First-principles data

| Crystal | Symmetry | Functional | Total magnetic moment per atom [μ_B/atom] | experiment |
|---|---|---|---|---|
| Br₅LaTl₂ | Pnma, no. 62 | rev-vdW-DF2 | 0.00 | - |
| MnP | P6₃/mmc, no. 194 | r²SCAN | 0.00 | MnP (Pnma): saturation moment per atom 0.645 μB (0 K) |
| F₃Ga | R3̄, no. 148 | r2SCAN+D4 | 0.00 | - |
| As₂Ni₂O₁₁Sr₄ | R3̄m, no. 166 | r²SCAN | 0.00 | - |